First-principles data

Crystal & Symmetry & System & Method & Remark & Result \\
\hline
Mg$_2$Cd$_5$Te$_7$ & R3m, rhombohedral & - & DFT-PBEsol & - & E$_f$ -0.50 eV/atom \\
In$_8$Sb$_2$AsP$_3$ & Pm, monoclinic & - & DFT-r2SCAN & - & bulk modulus B 58 GPa \\
CrCoFe6 & I4/mmm & - & PET-OMat-S (machine-learned potential) & - & bulk modulus B 142 GPa \\
TiRu$_6$Ge$_6$ & P6/mmm, hexagonal & lattice fixed to that of TiCo$_6$Ge$_6$ & DFT-HSE06 & - & calculated bandgap 0.00 eV \\
FeTi$_2$S$_4$ & Fd$\bar{3}$m, cubic & at a pressure of 4 GPa & DFT-PBEsol & - & magnetic moment 0.00 μ_B/atom \\
BaLa2Nb2O9 & I4/mmm & -1% uniaxial strain along [100] & DFT-PBEsol & - & m$_e$* 0.41 m0 \\
Sc3As2Bi & P63/mmc & - & DFT-HSE06 & - & electronic DOS in a window of about ±0.4 eV centered on the Fermi energy 0.228 states/eV per atom \\
Ni₂CoAgIn₂ & Amm2 & - & DFT-PBEsol & - & electronic DOS in a window of about ±0.2 eV centered on the Fermi energy 0.847 states/eV per atom; near-E$_F$ spin polarization -41.90 %; largest on-site spin moment 1.747 Bohr magnetons \\
RbMgCuTe2 & I-4m2 & - & OFR2 & - & m$_e$* 0.19 m0 \\
CoAuCuSn3 & P-3m1 & - & DFT-PBEsol & - & electronic DOS in a window of about ±0.4 eV centered on the Fermi energy 0.512 states/eV per atom \\
Fe$_4$NiGa$_2$ & R$\bar{3}$m, rhombohedral & - & PET-OMat-S (machine-learned potential) & - & V/N 12.0 Å³/atom \\
ordered TaW$_{4.5}$Mo$_{0.5}$ & P$\bar{3}$m1, trigonal & - & DFT-r2SCAN & - & V/N 16.2 Å³/atom \\
ReWCr$_{10}$ & P$\bar{1}$, triclinic & under biaxial strain of +3% in the (001) plane, other dimensions fixed & DFT-PBEsol & - & calculated bandgap 0.00 eV \\
Re$_3$Fe$_3$Ga$_2$ & Pmmm, orthorhombic & - & DFT-r2SCAN & doubtful: it includes the strain energy of another functional's geometry & E$_f$ 0.12 eV/atom \\
Mn$_2$Pt$_3$Ni$_3$ & P1, triclinic & - & PET-OMat-S (machine-learned potential) & doubtful & E$_f$ -0.07 eV/atom \\
SnGe₃STeSe₂ & Amm2 & - & DFT-PBEsol & - & theoretical density 5.803 g/cm³; average nearest-neighbour interatomic distance 2.660 angstrom; unit cell dimension a 7.995 angstrom; cell parameter along the b axis 11.45 angstrom; lattice constant c 8.181 angstrom \\
TlSb2 & P6/mmm & - & PBEsol+SOC & - & calculated bandgap 0.00 eV \\
CaIn2Sb & P4/mmm & at 4.5 GPa & WC & doubtful & Fermi-surface average of v$_F$ 7.651 10⁵ m/s \\
Na$_4$UO$_5$ & I4/m, tetragonal & +2.25% strain along [001], no Poisson relaxation & DFT-r2SCAN & - & average nearest-neighbour interatomic distance 2.184 angstrom; shortest O–neighbor distance in the first coordination shell 2.018 angstrom; distance from oxygen to the furthest atom in its first coordination sphere 2.375 angstrom \\
BaCu$_2$InSe$_3$S & Cm, monoclinic & -4.5% strain along [010], no Poisson relaxation & DFT-PBEsol & - & electronic DOS in a window of about ±0.2 eV centered on the Fermi energy 0.358 states/eV per atom; elastic strain energy 18.10 meV atom⁻¹; uniaxial stress (+ tensile, − compressive) -5.589 GPa \\
KIrAu$_3$C$_6$N$_6$ & P312, trigonal & - & DFT-PBEsol & - & V/N 17.9 Å³/atom \\
Y$_2$Co$_3$NiSi$_4$ & C222, orthorhombic & - & DFT-HSE06 & - & calculated bandgap 0.00 eV \\
ilmenite-type MgSnO$_3$ & - & - & PET-MAD-S 1.6 (machine-learned potential) & - & bulk modulus B 159 GPa \\
WCr$_{10}$ & C2/m, monoclinic & +1% (010) biaxial strain & DFT-r2SCAN & - & electronic DOS in a window of about ±0.4 eV centered on the Fermi energy 0.672 states/eV per atom; elastic strain energy 4.456 meV atom⁻¹; mean in-plane stress σ$_∥$ (positive = tensile) 5.837 GPa \\
SrNa$_2$S$_2$ & P$\bar{3}$m1, trigonal & lattice fixed to that of SrAg$_2$S$_2$ & MS0 & - & calculated bandgap 4.19 eV \\
NiMoO3 & R-3 & - & DFT-r2SCAN & - & electronic DOS in a window of about ±0.2 eV centered on the Fermi energy 0.299 states/eV per atom; near-E$_F$ spin polarization 76.59 %; largest on-site spin moment 1.489 Bohr magnetons \\
CdHg3S4 & P-43m & on the lattice of MgHg3S4 & DFT-HSE06 & - & average nearest-neighbour interatomic distance 2.530 angstrom; average of the 4 shortest interatomic distances from the Cd site 2.524 angstrom \\
Ta$_3$Ir$_4$Al & P4/mmm, tetragonal & - & DFT-PBEsol & - & E$_f$ -0.71 eV/atom \\
KGa$_6$ & Pm$\bar{3}$m, cubic & - & DFT-HSE06 & without LO-TO splitting & highest phonon wavenumber at q = 0 (without LO–TO splitting) 352 1/cm \\
ordered ZnS$_{0.25}$Se$_{0.75}$ & Pmm2, orthorhombic & - & r2SCAN+rVV10 & - & E$_f$ -0.87 eV/atom \\
MgIn$_2$S$_4$ & P6$_3$mc, hexagonal & uniaxial strain ε = -0.5% along [1$\bar{1}$00] & rev-vdW-DF2 & - & elastic strain energy 0.111 meV atom⁻¹; uniaxial stress (+ tensile, − compressive) -0.269 GPa \\
C$_{22}$H$_{24}$S$_2$ & P$\bar{1}$, triclinic & at a pressure of 3 GPa & optB88-vdW & doubtful & directionally averaged hole effective mass (harmonic mean) 1.994 m0 \\